Calculated properties

Q: What does BLYP give for NbCo (P2/m)?
A: The density of states within about 0.2 eV of the Fermi energy is 1.188 states/eV per atom.

Q: What does r2SCAN give for Ni5Co (#189) ((0001) biaxial strain, ε = +1%)?
A: The density of states within about 0.2 eV of the Fermi energy is 1.380 states/eV per atom, the spin polarisation of the electronic states near the Fermi level is -79.01 %, the largest local magnetic moment (spin contribution) is 2.044 Bohr magnetons, the E(ε) − E(0) is 2.548 meV atom⁻¹ and the direction-averaged in-plane stress σ_ip (positive for tension) is 3.935 GPa.

Task: estimate the r2SCAN result for ZrWCoSi2 (I-4m2) (+3% biaxial strain in the (001) plane).
Answer: density of states within about 0.2 eV of the Fermi energy 0.674 states/eV per atom, spin polarisation of the electronic states near the Fermi level -6.24 % and largest local magnetic moment (spin contribution) 1.405 Bohr magnetons

Q: What does rev-vdW-DF2 give for ZnCu2CdO4 (#47)?
A: The density of states within about 0.2 eV of the Fermi energy is 0.385 states/eV per atom.

Q: What does HSE06 give for Nb3TaB4 (#221) (uniaxial [110] strain of -0.8%)?
A: The density of states within about 0.2 eV of the Fermi energy is 0.140 states/eV per atom, the E(ε) − E(0) is 0.932 meV atom⁻¹ and the applied uniaxial stress (σ > 0 for tension) is -3.076 GPa.

Q: What does vdW-DF give for Sn3S2Se2Te2 (#156)?
A: The density of states within about 0.2 eV of the Fermi energy is 0.327 states/eV per atom.

Task: estimate the r2SCAN result for Cu4Ni3Co (#115).
Answer: density of states within about 0.2 eV of the Fermi energy 0.872 states/eV per atom, spin polarisation of the electronic states near the Fermi level -59.80 %, largest local magnetic moment (spin contribution) 1.952 Bohr magnetons and orbital magnetic moment of the most magnetic element 0.080 Bohr magnetons

Task: estimate the PBEsol result for LiO2 (#136).
Answer: density of states within about 0.2 eV of the Fermi energy 0.995 states/eV per atom and energy difference ΔE with respect to the Pnnm phase 208.2 meV atom⁻¹

Q: What does SCAN give for SnMg7 (#225) ((001) biaxial strain, ε = +3%)?
A: The density of states within about 0.2 eV of the Fermi energy is 0.396 states/eV per atom.

Task: estimate the v2-sregTM result for RhRu2Fe (#119) (remark: not the ground state).
Answer: density of states within about 0.2 eV of the Fermi energy 1.103 states/eV per atom, Fermi velocity averaged over the Fermi surface 3.759 10⁵ m/s, spin polarisation of the electronic states near the Fermi level 12.93 % and largest local magnetic moment (spin contribution) 2.375 Bohr magnetons

Task: estimate the LDA result for V2WS2Se4 (#156) (+4.5% [11-20]/[1-100] shear strain).
Answer: density of states within about 0.2 eV of the Fermi energy 0.370 states/eV per atom, spin polarisation of the electronic states near the Fermi level -12.25 % and largest local magnetic moment (spin contribution) 0.807 Bohr magnetons

Task: estimate the r2SCAN result for BiHfSc (#139).
Answer: density of states within about 0.2 eV of the Fermi energy 0.898 states/eV per atom

Q: What does r2SCAN give for Sn2Cd2S3Se (P4/mmm)?
A: The density of states within about 0.2 eV of the Fermi energy is 0.141 states/eV per atom.

Q: What does PBEsol give for Pd2Co (#71) ((001) biaxial strain, ε = +1.5%)?
A: The density of states within about 0.2 eV of the Fermi energy is 0.968 states/eV per atom, the Fermi velocity averaged over the Fermi surface is 3.250 10⁵ m/s, the spin polarisation of the electronic states near the Fermi level is -71.69 %, the largest local magnetic moment (spin contribution) is 2.031 Bohr magnetons, the magnetocrystalline anisotropy energy (MAE, easy axis positive) is 0.048 meV atom⁻¹ and the MCA energy density (+ easy axis, − easy plane) is 0.564 MJ/m³.

Q: What does TASK give for CrZr4N5 (#166)?
A: The density of states within about 0.2 eV of the Fermi energy is 0.299 states/eV per atom, the spin polarisation of the electronic states near the Fermi level is -5.02 % and the largest local magnetic moment (spin contribution) is 2.700 Bohr magnetons.

Task: estimate the HSE12s result for A15 SnV3 (#223) (-1.5% biaxial strain parallel to (111), zero out-of-plane strain).
Answer: density of states within about 0.2 eV of the Fermi energy 0.809 states/eV per atom, E(ε) − E(0) 8.113 meV atom⁻¹ and direction-averaged in-plane stress σ_ip (positive for tension) -6.091 GPa